B3LYP-D4/C-PCM with no outer waters predicts that aqueous [Ce(C2H6O7P2)(OH)(H2O)5]⁺ (dodecahedral, singlet, ligand bound by 2 phosphoryl O, protonated at alcohol O and phosphoryl O ×2; ligand, in any protonation state: 1-hydroxyethane-1,1-diphosphonate) has a d_min(Ce–Ophosphoryl) of 2.253 Å, a longest cerium–phosphoryl O bond length of 2.269 Å, a Ce–O(hydroxide) bond distance of 2.089 Å, a shortest Ce–O(water) distance of 2.526 Å and a greatest cerium–oxygen bond length to an aqua ligand of 2.664 Å.